Calculated properties

rock-salt InN, shear strain of +2.25% between the [110] and [001] directions / r²SCAN / theoretical smallest direct gap 1.152 eV [experimental value: unstrained InN (wurtzite, P63mc): band gap 0.7 eV (298 K, approximate)]
Al1 Au2 Ga1 S4 [I-4, no. 82], same cell size and shape as Ag$_2$AlGaS$_4$ / HSE / theoretical band gap 1.46 eV